Computed values

the aqueous conversion of [Cu(C2H3N3)(H2O)5]²⁺ (octahedral, doublet, ligand bound by 1 ring N, protonated at ring N) to [Cu(C2H3N3)(H2O)4]²⁺ (square pyramidal, doublet, ligand bound by 1 ring N, protonated at ring N), balanced by liquid water; ligand, in any protonation state: 1,2,3-triazole
functional: LC-ωPBE-D3(BJ)/SMD//B3LYP-D4 with no outer waters
remark: not checked against measurements
change in standard Gibbs free energy at 25 °C: 2.9 kJ/mol

am-Ga2O3, O atom (bonded to 3 Ga; 1.95 Å from the defect) at an O vacancy (charge +2; the missing O was bonded to 3 Ga; nearest metals Ga at 2.2 Å, Ga at 2.4 Å, Ga at 2.7 Å, Ga at 3.4 Å and Ga at 3.5 Å)
functional: HSE06 on r2SCAN geometries
remark: such values missed their lab check; a learned potential made the glass
NQCC C_Q for ¹⁷O: 5.35 MHz

aqueous-phase [Al(NH2OH)(H2O)5]3+, octahedral, singlet, ligand bound by 1 O on N, protonated at amine N; ligand, in any protonation state: hydroxylamine
functional: ωB97M-V/SMD//B3LYP-D4 with no outer waters
Wiberg bond order from Al to the ligand's O on N: 0.49
smallest Wiberg bond order among the Al–OH2 bonds: 0.35
largest Al–water Wiberg bond order: 0.37

TiN(111):F (one F in each N site of the next layer to grow), reaction F* + HfCl4 → Cl* + HfFCl3, surface cell area 0.93 nm², p = 10 Pa
functional: transition-state theory on rev-vdW-DF2//r2SCAN+rVV10
remark: this method missed its lab check on sticking probabilities
log10 of the site-normalized net reaction rate in s⁻¹ at 150 °C, with competing channels neglected: -11.1
log10 of the site-normalized net reaction rate in s⁻¹ at 250 °C, with competing channels neglected: -9.1
log10 of the site-normalized net reaction rate in s⁻¹ at 350 °C, with competing channels neglected: -7.7
log10 of the site-normalized net reaction rate in s⁻¹ at 450 °C, with competing channels neglected: -6.7

am-InGaZnO4, O atom (bonded to 2 In and 1 Ga; 2.69 Å from the defect) at an O vacancy holding one H (charge -1; as H on metal; the missing O was bonded to 1 In, 1 Ga and 1 Zn; nearest metals Ga at 1.4 Å, In at 1.7 Å, Zn at 2.2 Å, Zn at 3.3 Å and In at 3.5 Å)
functional: HSE06 on r2SCAN geometries
remark: such values missed their lab check; a learned potential made the glass; metals trap two of the electrons, and in HSE06 such forms are almost never as stable as charge +1; the sign means little, as η is near 1
NQCC C_Q for ¹⁷O: 4.89 MHz

gas-phase reaction P(OEt)3 → P(OH)(OEt)2 + C2H4
functional: PBE0-D3(BJ)
remark: not checked against measurements
reaction enthalpy change, ΔH_rxn (298 K): 73.7 kJ/mol
ΔS of reaction at T = 298 K and p = 1 bar: 165 J/(mol K)

amorphous InZnO_x (In/Zn = 1/3), Zn atom (bonded to 4 O; 3.67 Å from the defect) at interstitial H (charge +1; as a hydroxyl; nearest metals Zn at 2.1 Å, Zn at 2.4 Å, In at 2.6 Å, In at 2.7 Å and Zn at 2.7 Å)
functional: LAK on r2SCAN geometries
remark: such values missed their lab check; a learned potential made the glass; includes a lasting rearrangement of the glass
C_Q (e²qQ/h) of ⁶⁷Zn: 8.1 MHz

oxygen vacancy with 2 neighboring O replaced by 2 N near the interface between amorphous SiO2 and amorphous InGaZnO4 (model 2), 0.5 Å deep in a-InGaZnO4, measured from interface 1
functional: DFT (r2SCAN)
remark: one site in one model; includes a wider rearrangement of the stack; a lower structure may be missing; not checked against measurements
E_pass (N2 and O2 molecular references, < 0 if exothermic) at EF = E_midgap of amorphous InGaZnO4: 8.75 eV